Simulation summary

SrLaMgSbO6 (space group Pc) | r²SCAN | density 6.14 g/cm^3 | E_coh 5.57 eV atom⁻¹
römerite (Fe3(SO4)4·14H2O) | r2SCAN+rVV10 | density 2.30 g/cm^3 | E_hull (compound itself excluded from the hull) -3 meV per atom | E_coh 3.99 eV atom⁻¹ | N(E_F) 0.23 per eV per atom [measured: density = 2.17 g/cm³ (römerite)]
BGeLaO5 (space group P3_1, trigonal) | r2SCAN+rVV10 | density 5.19 g/cm^3 | E_hull (compound itself excluded from the hull) 5 meV per atom | E_coh 6.43 eV atom⁻¹
Sr-hardystonite (O7Si2Sr2Zn) | r²SCAN | density 4.10 g/cm^3 | E_hull (compound itself excluded from the hull) -22 meV per atom | E_coh 5.88 eV atom⁻¹
BaNbO6PrSr (space group P2_1, monoclinic) | r2SCAN+rVV10 | density 6.00 g/cm^3 | E_hull (compound itself excluded from the hull) 15 meV per atom
yttrium iron garnet (Fe5O12Y3) | r2SCAN+U | density 5.15 g/cm^3 | E_hull (compound itself excluded from the hull) -4 meV per atom [measured: density = 5.17 g/cm³ (cubic, single crystal, 298 K)]
NiSiY (space group Pnma, orthorhombic) | r²SCAN | density 5.73 g/cm^3 | E_hull (compound itself excluded from the hull) 10 meV per atom | E_coh 5.31 eV atom⁻¹ | N(E_F) 0.55 per eV per atom
CFe3Mo3 (space group Fd-3m, cubic) | r²SCAN | density 8.87 g/cm^3 | E_hull (compound itself excluded from the hull) 59 meV per atom | E_coh 5.50 eV atom⁻¹ | N(E_F) 0.79 per eV per atom
Al2Ga3La3O14Sn (space group P321, trigonal) | r²SCAN | density 5.62 g/cm^3 | E_hull (compound itself excluded from the hull) 17 meV per atom | E_coh 5.98 eV atom⁻¹
Ge2Nb (space group P6_222, hexagonal) | r²SCAN | density 8.15 g/cm^3 | E_hull (compound itself excluded from the hull) -35 meV per atom | E_coh 5.05 eV atom⁻¹ | N(E_F) 0.47 per eV per atom [measured: density = 8.295 g/cm³ (CrSi2 type, X-ray density)]
GaS3Tb4 (space group Pm-3m, cubic) | r²SCAN | density 7.44 g/cm^3 | E_hull (compound itself excluded from the hull) -7 meV per atom | N(E_F) 0.23 per eV per atom
Ag4Ce3Sn4 (space group Immm, orthorhombic) | r²SCAN | density 8.07 g/cm^3 | E_hull (compound itself excluded from the hull) -30 meV per atom | E_coh 3.89 eV atom⁻¹ | N(E_F) 0.32 per eV per atom
NPSc3 (space group Cmcm, orthorhombic) | r²SCAN | density 3.79 g/cm^3 | E_hull (compound itself excluded from the hull) 49 meV per atom | E_coh 5.60 eV atom⁻¹ | N(E_F) 0.60 per eV per atom
Ge64Pt (space group R-3m, rhombohedral) | r2SCAN+rVV10 | density 5.49 g/cm^3 | E_hull (compound itself excluded from the hull) 41 meV per atom | E_coh 4.07 eV atom⁻¹
Ti3NbTl2C2 (space group P3m1) | r2SCAN+rVV10 | density 9.10 g/cm^3 | E_hull (compound itself excluded from the hull) 1 meV per atom | E_coh 5.85 eV atom⁻¹ | N(E_F) 0.35 per eV per atom
Pd2SrZn3 (space group P6/mmm, hexagonal) | r²SCAN | density 7.50 g/cm^3 | E_hull (compound itself excluded from the hull) -16 meV per atom | E_coh 2.96 eV atom⁻¹ | N(E_F) 0.42 per eV per atom
K2ZnSe2 (space group Ibam) | r2SCAN+rVV10 | density 3.49 g/cm^3 | E_hull (compound itself excluded from the hull) -46 meV per atom | E_coh 3.01 eV atom⁻¹
CdZn4Se4S (space group Imm2) | r2SCAN+rVV10 | density 5.24 g/cm^3 | E_hull (compound itself excluded from the hull) 13 meV per atom | E_coh 3.02 eV atom⁻¹
DyRhSi (space group Pnma, orthorhombic) | r²SCAN | density 9.11 g/cm^3 | E_hull (compound itself excluded from the hull) -9 meV per atom | N(E_F) 0.43 per eV per atom
BaLi2Sb2 (space group I4/mmm, tetragonal) | r2SCAN+rVV10 | density 4.90 g/cm^3 | E_coh 3.16 eV atom⁻¹
Ba3OSb2 (space group Pbam, orthorhombic) | r2SCAN+rVV10 | density 5.55 g/cm^3 | E_hull (compound itself excluded from the hull) -22 meV per atom | E_coh 4.31 eV atom⁻¹
monazite-type O4SiTh | r²SCAN | density 7.21 g/cm^3 | E_hull (compound itself excluded from the hull) 13 meV per atom | E_coh 7.28 eV atom⁻¹ [measured: density = 7200 kg/m³ (huttonite)]
O4Pd2Y (space group I4_1/a, tetragonal) | r²SCAN | density 7.35 g/cm^3 | E_hull (compound itself excluded from the hull) -20 meV per atom | E_coh 5.19 eV atom⁻¹ | N(E_F) 0.34 per eV per atom
Ba3Ir(CN)3 (space group P63/m) | r²SCAN | density 5.26 g/cm^3 | E_hull (compound itself excluded from the hull) -127 meV per atom | E_coh 5.83 eV atom⁻¹